An In atom (bonded to 5 O; 3.81 Å from the defect) at an O vacancy (charge +2; the missing O was bonded to 3 In and 1 Zn; nearest metals In at 2.2 Å, In at 2.3 Å, Zn at 2.7 Å, In at 2.7 Å and In at 3.4 Å) in amorphous In-Zn mixed oxide with a molar In-to-Zn ratio of 5:1 was studied in r2SCAN meta-GGA (remark: such values missed their lab check, which had only other elements; a learned potential made the glass; the sign means little, as η is near 1), where its quadrupole coupling C_Q of ¹¹⁵In equals 175 MHz and its field-gradient asymmetry η equals 0.93.

An In atom (bonded to 6 O; 3.75 Å from the defect) at an O vacancy holding two H (charge 0; as two H on metals; the missing O was bonded to 2 In and 2 Zn; nearest metals Zn at 2.0 Å, In at 2.1 Å, Zn at 2.5 Å, In at 2.7 Å and In at 3.4 Å) in amorphous In-Zn mixed oxide with a molar In-to-Zn ratio of 1:1 was studied in HSE06 on r2SCAN geometries (remark: such values missed their lab check, which had only other elements; a learned potential made the glass; the structure isn't a minimum in HSE06), where its quadrupole coupling C_Q of ¹¹⁵In equals 153 MHz.